First-principles data

| formula | space group | system | theory | remark | work function [eV] |
|---|---|---|---|---|---|
| CaAu2GaAl | - | (100)-oriented film, ca. 8 Å thick, outermost aluminum exchanged for indium | HSEsol+SOC | - | 4.05 |
| SrPdP | P213 | (001) surface, 9.5 Å film | BLYP | - | 2.88 |
| NiTi | No. 62 | (100) face, t_film = 10.2 Å | OFR2 | - | 3.23 |
| Ag9Cu | No. 123 | (110) face, t_film = 8.1 Å | HSE | - | 4.04 |
| Sr4Au2N | No. 139 | (100) face, t_film = 12.6 Å | BEEF-vdW | - | 2.77 |
| Pt3Sb2 | No. 72 | (110) face, t_film = 11.1 Å | HSE | - | 4.58 |
| V2Mo3Cr4 | No. 164 | (10-10) face, t_film = 7.3 Å | HSEsol | - | 4.18 |
| Fe8Al2Si | No. 12 | (001) face, t_film = 5.3 Å | GGA-PBEsol | - | 3.98 |
| HfZrMoZn | P4mm | (110) surface, 11.9 Å film | WC | - | 4.34 |
| CaSc2Pt3 | P4/mmm | (110) surface, 9.2 Å film | r2SCAN+SOC | - | 3.40 |
| Ca6IrAg5 | No. 65 | (010) face, t_film = 7.6 Å | GGA-PBEsol | - | 3.19 |
| SrMgAg2Ga2 | - | (10-10)-oriented film, ca. 12 Å thick, outermost silver exchanged for mercury | vdW-DF3-opt1 | - | 4.36 |
| ScNbP | No. 62 | (010) face, t_film = 10.6 Å | r²SCAN | - | 3.66 |
| BaIrRhSi2 | I-4m2 | (100) surface, 6.1 Å film | GGA-PBEsol | - | 3.59 |
| TiPt | No. 123 | (110) face, t_film = 17.7 Å | GGA-PBEsol | - | 4.40 |
| VCoGe | No. 62 | (100) face, t_film = 6.0 Å | r2SCAN+rVV10 | - | 3.60 |
| HfVGa | - | (100)-oriented film, ≈9-Å-thick layer with the outermost Ga substituted by Si, indices in the ordered crystal's lattice basis | r²SCAN | doubtful | 3.86 |
| MnNi2Al3 | P4/mmm | (110) surface, 5.9 Å film | HSE | doubtful | 4.76 |
| IrRh2In3 | - | (010)-oriented film, ~13 Å thick ({110} of the parent cubic lattice) | HSE | - | 4.62 |
| BaPt4Si4 | No. 87 | (100) face, t_film = 4.2 Å | optPBE-vdW | - | 4.66 |
| NiCu6 | No. 12 | (001) face, t_film = 7.5 Å | GGA-PBEsol | - | 4.64 |
| VRu3 | No. 194 | (0001) face, t_film = 8.4 Å | r2SCAN+SOC | - | 4.62 |
| HfSTe | P3m1 | sheet, 1 layer | LDA | doubtful | 5.10 |
| Y2NiZn | - | (110)-oriented film, ~10 Å thick | r²SCAN | - | 3.26 |